An ordered monolayer of the phosphonic acid C7H9O3P (R-PO(OH)2 → RPO3H* + ½ H2, R = benzyl) on Ni(111) (clean surface) (surface density 3.21 molecules per nm², 1 in each cell) was studied in optB88-vdW on rev-vdW-DF2 geometries (remark: not checked against measurements; uncertain by about 0.2 μB), where its spin moment of the ferromagnetic slab after coating minus that before equals 0.2 μB per molecule.